Calculated properties

| Crystal | Symmetry | System | Theory | Remark | Result |
|---|---|---|---|---|---|
| Ni2Mo3O8 | P63mc | Li substituting for Ni (6-fold site), 1 in 4 | TASK | doubtful: the cells may differ in a second way, such as a distortion that only some of them made, so their differences needn't come from the stated change | maximum atom-resolved spin moment 1.724 μB |
| Hf2ZrC2N | Cm | - | SevenNet-l3i5 (machine-learned potential) | - | bulk modulus B 235 GPa |
| Sc₂HfIr₉ | P4/mmm | - | HSE06 | - | N(E) within ~0.4 eV of E_F 0.667 states/eV per atom |
| Rb₂K₂BeAs₂ | R3̄m | - | r²SCAN+D4+SOC | - | effective mass of electrons 0.28 m0 |
| HfSn₂S₄Se₂ | C2/m | - | rVV10 | doubtful: the gap is so narrow that the bands may be inverted | effective mass of electrons 0.88 m0 |
| Cr₁₂Co₃Ru | Fm3̄ | - | PBEsol | - | net magnetic moment μ 0.26 μB/atom |
| ordered TaWSe₃.₅Te₀.₅ | Pm | point defect Nb(Ta) (next to 5 Se and 1 Te), sublattice concentration 1/4 | LDA | - | N(E) within ~0.4 eV of E_F 0.479 states/eV per atom |
| SrGeV₂O₈ | C2/m | - | LDA | doubtful: it includes the strain energy of another functional's geometry | E_form -2.70 eV per atom |
| Cu2AgSn3Sb3 | R3 | - | HSE06 | doubtful: it includes the strain energy of another functional's geometry | E_form 0.13 eV per atom |
| TiTa₂NbC₄ | I4̄m2 | - | r2SCAN | - | lattice parameter a 4.440 angstrom; lattice constant c 8.864 angstrom; ρ 10.47 g cm⁻³; mean distance to the closest neighbouring atom 2.203 angstrom; shortest interatomic distance d_min 2.195 angstrom |
| CeAgGe(112̄0) slab | P6₃mc | thickness t = 9.0 Å | mBEEF | doubtful: it includes the strain energy of another functional's geometry | surface energy σ 0.96 J/m^2 |
| ordered MgS₀.₂Te₀.₈ | I4̄m2 | - | HSE06 | - | calculated energy gap 3.02 eV |
| BaRhTeO6 | P312 | - | PBEsol | - | N(E) within ~0.2 eV of E_F 0.562 states/eV per atom; electron spin polarization in an energy window around E_F -85.48 %; Hill shear modulus 35.50 GPa; Young's modulus (Voigt–Reuss–Hill average) 95.02 GPa; C11 189.9 GPa; C12 107.7 GPa |
| Be3ZnTe2S2 | Cmm2 | - | PBEsol | doubtful | static dielectric constant 9.2 |
| ZrTi3Si2 | Fmm2 | - | PBEsol | - | N(E) within ~0.4 eV of E_F 0.682 states/eV per atom; formation energy referenced to the I4/mcm phases of Zr₂Si and Ti₂Si 34.33 meV atom⁻¹ |
| U₂PN₂(112̄0) slab | P3̄m1 | thickness t = 7.5 Å | PET-OMat-S (machine-learned potential) | - | surface energy σ 1.47 J/m^2 |
| FeCo₂Al₈ | Immm | point defect Vac(Al)⁰ (11-fold site), supercell size: 33 atoms | MVS | not the ground state | N(E) within ~0.4 eV of E_F 0.296 states/eV per atom; electron spin polarization in an energy window around E_F -6.61 %; net spin magnetic moment per cell 4.689 μB; maximum atom-resolved spin moment 2.460 μB |
| ordered Sn₀.₅Ge₀.₅SSe | P2₁/m | - | rVV10 | without LO-TO splitting | highest-frequency Γ mode without LO–TO splitting 320 cm⁻¹ |
| BaZnSe₂ | Pnma | - | PBEsol | - | Hill shear modulus 17.65 GPa; Young's modulus (Voigt–Reuss–Hill average) 46.14 GPa; Poisson's ratio ν_H in the Hill approximation 0.307; polycrystalline longitudinal sound velocity 3.467 km s⁻¹; transverse acoustic velocity v_T in polycrystalline form 1.830 km s⁻¹ |
| ordered Ta₀.₅Nb₀.₅P | Pc | point defect Nbᵢ⁰, 32 atoms per supercell, pure elements as reference | r2SCAN | doubtful: a label or description may not fit the structure that was computed | defect formation enthalpy ΔH_f 6.90 eV |
| LaIr₂SnGe | P4/nmm | point defect In(Ge), sublattice concentration 1/8 | r2SCAN | - | energy of substitution 0.82 eV |
| ScHfZr2N4 | P2/m | - | r²SCAN+SOC | - | N(E) within ~0.4 eV of E_F 0.275 states/eV per atom |
| alpha-niobium subcarbide | Pnma | point defect Ge(C), sublattice concentration 1/8 | AM05 | - | N(E) within ~0.4 eV of E_F 0.543 states/eV per atom |
| YZn₃(001) slab | Pnma | thickness t = 14.9 Å | HSE06 | - | workfunction 3.20 eV |
| ordered HgSn₀.₅Ge₀.₅P₂ | I4̄ | - | r2SCAN | - | average volume per atom 23.9 Å³/atom |
| PtNi8 | I4/mmm | (110) surface, 10.6 Å film | r2SCAN | - | N(E) within ~0.2 eV of E_F 1.197 states/eV per atom; electron spin polarization in an energy window around E_F -78.29 %; maximum atom-resolved spin moment 0.929 μB |
| SrGa₆ | P4/mmm | - | PBEsol | - | average volume per atom 20.7 Å³/atom |
| YAgAl | P6̄2m | - | r2SCAN | - | N(E) within ~0.4 eV of E_F 0.540 states/eV per atom |
| VNi | Pnma | Co substituting for Ni (11-fold site), 1 in 16 | HSE06 | - | N(E) within ~0.4 eV of E_F 0.559 states/eV per atom |
| VCr₂Pd | Ama2 | - | SevenNet-l3i5 (machine-learned potential) | - | average volume per atom 13.1 Å³/atom |
| V₂Mo₂Al₃ | R3̄m | point defect W(Mo), sublattice concentration 1/8 | PBEsol | - | energy of substitution 0.29 eV |
| RuCuGa₂(110) slab | P4/mmm | thickness t = 4.4 Å | r2SCAN | - | surface energy σ 1.32 J/m^2 |